compound  case  theory  remark  initial-state part of the C 1s shift (relative to C bonded to 3 H and Pt in gaseous Pt(MeCp)Me3, after adding the adsorbate-free surface's work function) [eV]
bare Ru(0001)  C atom (bonded to 3 H and Pt) of intact adsorbed Pt(MeCp)Me3, coverage 0.99 per nm²  r2SCAN ΔSCF on r2SCAN+rVV10 geometries  not checked against measurements; partly dissociated, with a bond stretched by over 18%; at best metastable, as a reacted form is lower  1.69